DFT results

| Compound | Case | Method | Remark | Ge 2p CLS vs. the average BE inside defect-free Ge [eV] |
|---|---|---|---|---|
| GeO2 on Ge(001) | Ge atom (bonded to 4 Ge at 2.43 to 2.46 Å; 2.8 Å from the defect's centre; 8.0 Å into the Ge from the interface) at interstitial H (charge -1; 7.8 Å into the Ge from the interface) in a stack | HSE06 ΔSCF | atoms' shifts narrowly missed their lab check; one small model of the interface | -0.41 |